We ran r2SCAN+rVV10 on monoclinic Tl₂ScPuSe₄ (space group P2/m) and found that its ⟨V_Bader⟩(Tl) is 30.2 Å³, its ⟨V_Bader⟩(Sc) is 11.2 Å³, its ⟨V_Bader⟩(Pu) is 21.2 Å³ and its ⟨V_Bader⟩(Se) is 32.3 Å³.
When monoclinic SrP₂TeO₈ (space group P2₁/c) is calculated with r²SCAN, the energy offset between the first and second valence bands is 0.00 eV.
When Pu2O3 (space group P-3m1) is calculated with r2SCAN+U, the Pu 6d orbital occupancy per atom is 1.2, the barycentre of the filled part of the Pu 6d band referenced to the valence band edge Ev is -4.59 eV, the Pu 5f orbital occupancy per atom is 5.2, the barycentre of the filled part of the Pu 5f band referenced to the valence band edge Ev is -0.78 eV, the O 2p orbital occupancy per atom is 4.7 and the barycentre of the filled part of the O 2p band referenced to the valence band edge Ev is -4.08 eV.
When orthorhombic Au₄Zn₂In (space group Cmcm) is calculated with r²SCAN, the Fermi-level density of states is 0.26 per eV per atom.
We ran r²SCAN on orthorhombic Ru₅Pt (space group Amm2) and found that its reflectivity at 450 nm is 72 %, its reflectivity at 550 nm is 71 %, its reflectivity at 633 nm is 70 % and its reflectivity at 650 nm is 70 %.
When orthorhombic NbFeSi (space group Pnma) is calculated with r²SCAN, the ⟨V_Bader⟩(Nb) is 14.0 Å³, the ⟨V_Bader⟩(Fe) is 12.2 Å³ and the ⟨V_Bader⟩(Si) is 15.4 Å³.
We ran r²SCAN on LuMn2 (space group Cmcm) and found that its average partial charge on lutetium by Bader partitioning is 1.30 e and its average partial charge on manganese by Bader partitioning is -0.65 e.
When orthorhombic MgZn₂S₃ (space group Imm2) is calculated with r2SCAN shifted to the HSE06 gap, the real part of the refractive index for E ∥ a at 589 nm is 2.26, the real part of the refractive index for E ∥ b at 589 nm is 2.25 and the real part of the refractive index for E ∥ c at 589 nm is 2.25.
We ran r²SCAN on NaBa2PuO6 (space group Fm-3m) and found that its total magnetic moment per atom is 0.0 Bohr magnetons per atom.
When hexagonal Y₂Pt₃Cu (space group P6₃/mmc) is calculated with r²SCAN, the volume-normalized absorption cross section of a small nanosphere in water (400–700 nm) is 12 μm²/μm³ and the volume-normalized absorption cross section of a small nanosphere in water (700–1350 nm) is 5.1 μm²/μm³.
When monoclinic FrPdPo (space group C2/m) is calculated with r2SCAN+rVV10, the imaginary part of the dielectric constant due to interband transitions at 3 eV is 3.7 and the imaginary part of the dielectric constant due to interband transitions at 5 eV is 4.7.
When trigonal Er₂CI₂ (space group P3̄m1) is calculated with r2SCAN+rVV10, the Er–C nearest-neighbor distance is 2.54 angstrom and the Er–I nearest-neighbor distance is 3.06 angstrom.
We ran r²SCAN on tetragonal V₂CoPt (space group P4/mmm) and found that its absolute local spin moment on V including SOC is 0.66 μ_B and its absolute local spin moment on Co including SOC is 1.33 μ_B.
When tetragonal Sr₂Ir₄Ge₃Sb (space group P4̄m2) is calculated with r²SCAN, the Ir–Ge nearest-neighbor distance is 2.51 angstrom, the Ir–Sb nearest-neighbor distance is 2.57 angstrom and the Sr–Ge nearest-neighbor distance is 3.32 angstrom.
We ran r²SCAN on NbGa (space group Cmcm) and found that its volume per atom is 16 Å3/atom.
We ran r2SCAN+rVV10 on monoclinic Tl₃InU₂Se₆ (space group C2/m) and found that its formation enthalpy is -1.0 eV atom⁻¹.